First-principles data

crystal  space group  method  remark  mixing enthalpy with respect to P-3m1 Sn2Sb2STe4 and P-3m1 Sn2As2STe4 [meV atom⁻¹]
Sn2SbAsSTe4  No. 12  LDA  doubtful: it includes the strain energy of another functional's geometry  5.081